First-principles data

triclinic La<sub>6</sub>Bi<sub>2</sub>AsTe<sub>3</sub> (P-1), V<sub>Te</sub>[0] defect (site 2 of 2), 36-atom supercell, elemental reference states by PBEsol => energy of formation 4.09 eV
monoclinic RuInO<sub>4</sub>(001) slab (P2/c), 10.4 Å thick film by HSEsol (remark: not the ground state) => total magnetic moment per atom 0.33 μB per atom
SnGeS4 (I-4) by MS1 => V/N 27.5 A^3/atom
hexagonal Zr<sub>4</sub>GaGeC<sub>2</sub> (P-6m2), Zr<sub>i</sub>[0] defect, 32-site supercell by r²SCAN => density of states N(E) averaged over approximately E<sub>F</sub> ± 0.4 eV 0.376 states/eV per atom
orthorhombic W<sub>2</sub>Mo(001) slab (Cmcm), 11.1 Å thick film by r²SCAN => work function φ 4.68 eV
tetragonal Sc<sub>4</sub>AsS<sub>3</sub>(100) slab (I4/mmm), 13.1 Å thick film by HSE06 => calculated VBM–CBM gap 0.00 eV
monoclinic Y<sub>4</sub>ScSiTe<sub>5</sub> (C2/m) by PBEsol => formation energy from the elements -1.30 eV atom⁻¹
RuFeIr3, (001) film, about 10 Å thick (on the ordered crystal's own axes), with Pt for the outermost Ir by BEEF-vdW => work function φ 5.40 eV
monoclinic strontium zirconate (SrZrO<sub>3</sub>) (C2/c) by HSE06 => shortest interatomic distance d<sub>min</sub> 1.943 angstrom
tetragonal ditantalum silicide (Ta<sub>2</sub>Si) (I4/mcm), vanadium replacing silicon, site fraction 1/8 by optB88-vdW => density of states N(E) averaged over approximately E<sub>F</sub> ± 0.4 eV 0.710 states/eV per atom
hexagonal FrYO<sub>2</sub> (P6<sub>3</sub>/mmc) by r²SCAN+D3(BJ) => formation energy from the elements -2.86 eV atom⁻¹
tetragonal CaCu<sub>6</sub>Si<sub>2</sub> (P4/mmm), Si<sub>Cu</sub>[0] defect (6-fold site), 36-site supercell by r²SCAN => average outward breathing displacement of the defect's nearest neighbours 0.011 angstrom, max. displacement of host atoms 0.048 angstrom
monoclinic Au<sub>6</sub>Ag<sub>2</sub>Zn<sub>3</sub> (C2/m), Hg<sub>Ag</sub> defect, site fraction 1/6 by r²SCAN => avg. dopant–NN distance (12 neighbors) 2.967 angstrom, volumetric strain based on volume per atom 0.810 %
tetragonal Pd<sub>3</sub>Al (P4/mbm), Zn<sub>Al</sub> defect, site fraction 1/8 by HSE06 => density of states N(E) averaged over approximately E<sub>F</sub> ± 0.4 eV 0.359 states/eV per atom
orthorhombic Y<sub>2</sub>GeSb(001) slab (Cmcm), 8.2 Å thick film by HSE06 => work function φ 3.46 eV
monoclinic La<sub>2</sub>Ru<sub>2</sub>Zn (C2/m) by optPBE-vdW => density of states N(E) averaged over approximately E<sub>F</sub> ± 0.4 eV 0.749 states/eV per atom
monoclinic PbCO<sub>2</sub>Cl(110) slab (C2/m), 8.3 Å thick film by LDA => electron affinity 3.91 eV
trigonal RbMgIrCl<sub>6</sub>(11-20) slab (P312), 12.5 Å thick film by HSE06 => specific surface energy 0.36 J m-2
tetragonal Sr<sub>8</sub>Sb<sub>5</sub>S (I-4), V<sub>Sb</sub>[0] defect (site 1 of 2), 28-site supercell by r²SCAN => average outward breathing displacement of the defect's nearest neighbours 0.119 angstrom, max. displacement of host atoms 0.205 angstrom
RhSb3Se6S2 (C2/m) by rMS-RPBEl (remark: doubtful: it includes the strain energy of another functional's geometry) => formation energy from the elements -0.14 eV atom⁻¹
tetragonal Ti<sub>3</sub>Nb<sub>2</sub> (I4/mmm), H<sub>i</sub>[0] defect, 25-site supercell by r²SCAN+SOC => density of states N(E) averaged over approximately E<sub>F</sub> ± 0.4 eV 1.347 states/eV per atom
Li3Lu3Se5S (Cm) by PET-MAD-S 1.6 (machine-learned potential) => VRH shear modulus G 31.51 GPa, E<sub>VRH</sub> 76.98 GPa, maximum phonon frequency at Γ (simulation cell) 266.8 cm^-1, mixing enthalpy with respect to R-3m LiLuS<sub>2</sub> and R-3m LiLuSe<sub>2</sub> 3.148 meV atom⁻¹, Poisson's ratio ν<sub>H</sub> in the Hill approximation 0.222, longitudinal wave speed c<sub>L</sub> in a polycrystal 3.757 km/s
Rh3Ni (I4/mmm) by HSE06 => density of states N(E) averaged over approximately E<sub>F</sub> ± 0.4 eV 0.683 states/eV per atom, spin polarisation in the vicinity of the Fermi level -22.61 %, max. atomic spin moment m<sub>s</sub> 1.203 μ_B
tetragonal zinc diarsenide (ZnAs<sub>2</sub>) (P4<sub>3</sub>2<sub>1</sub>2), (001) facet, 9.7 Å thick film by LDA (remark: doubtful: it includes the strain energy of another functional's geometry) => specific surface energy 0.50 J m-2
tetragonal CaScSe<sub>2</sub> (P4/nmm) by HSE06 => density of states N(E) averaged over approximately E<sub>F</sub> ± 0.4 eV 0.300 states/eV per atom
orthorhombic GeSi<sub>3</sub>C<sub>3</sub>Sn(010) slab (Amm2), 17.2 Å thick film by HISS (remark: doubtful: it includes the strain energy of another functional's geometry) => specific surface energy 1.80 J m-2
tetragonal SrPt<sub>2</sub>GaAl(100) slab (I-4m2), 8.4 Å thick film by TM => density of states N(E) averaged over approximately E<sub>F</sub> ± 0.2 eV 0.467 states/eV per atom
tetragonal LaPdGaN (P4/nmm), V<sub>N</sub>[0] defect, 32-atom supercell, elemental reference states by HSE06 (remark: doubtful: it includes the strain energy of another functional's geometry) => energy of formation 2.12 eV
tetragonal Ru<sub>4</sub>AuAl<sub>5</sub>(101) slab (P4/mmm), 8.9 Å thick film by PBEsol => density of states N(E) averaged over approximately E<sub>F</sub> ± 0.2 eV 0.680 states/eV per atom
trigonal Hf<sub>2</sub>Ni<sub>4</sub>ZnIn(10-10) slab (P-3m1), 10.8 Å thick film by PBEsol => calculated VBM–CBM gap 0.00 eV
monoclinic Cu<sub>3</sub>Ga<sub>3</sub>Se<sub>2</sub>Te<sub>4</sub> (C2), Ni<sub>Cu</sub> defect (site 3 of 3), 16.7% Ni doping by r²SCAN => cell spin magnetic moment 1 μ_B, max. atomic spin moment m<sub>s</sub> 0.829 μ_B
chalcopyrite CuGaTe2 (I-42d), In substituting for Cu, 1 in 8 by PBEsol (remark: doubtful) => substitution energy 1.37 eV